{"formula": "Si-I", "case": "Hᵢ-Ag(Si) associate, charge +1, spin 1/2, about C1 symmetry, nucleus: Si with 4 Si at 2.33 to 2.36 Å, 6.14 Å from the atom with the most spin", "xc": "DD-PBE0 on HSE06 geometries", "net unpaired spin inside the atomic Voronoi polyhedron [electrons]": 0.032}
{"formula": "monoclinic HfO₂", "sg": "P2₁/c", "case": "point defect Nᵢ, charge 0, spin 1/2, about C1 symmetry, nucleus: Hf with 7 O at 2.09 to 2.29 Å and 1 N at 2.19 Å, 2.19 Å from the atom with the most spin", "xc": "DD-PBE0 on HSE06 geometries", "net unpaired spin inside the atomic Voronoi polyhedron [electrons]": -0.003}